Computed values

When Zr2Ru [I4/mmm] is calculated with DFT-PBEsol, the mean density of states in a window of roughly ±0.2 eV centred on E_F is 0.936 states/eV per atom, the ⟨v_F⟩ is 3.447 10⁵ m/s, the polycrystalline shear modulus in the Voigt-Reuss-Hill approximation is 65.59 GPa, the Young's modulus (Voigt–Reuss–Hill average) is 171.7 GPa, the elastic tensor component C11 is 274.4 GPa and the elastic tensor component C12 is 97.50 GPa.

We ran DD-RSH-CAM on YZnSbS [R-3m] and found that its calculated direct gap E_g,dir is 0.865 eV.

We ran PET-OMat-S (machine-learned potential) on Mg2Sc2MoWO8 [C2/m] (at 5 GPa) (remark: not the ground state; doubtful: it relaxed to a cell whose proportions differ from the given one's by over 8%) and found that its V/N is 12.1 Å^3/atom.

When GaAl2BN4 [R3m] is calculated with DFT-PBEsol, the electron band mass is 0.40 m₀.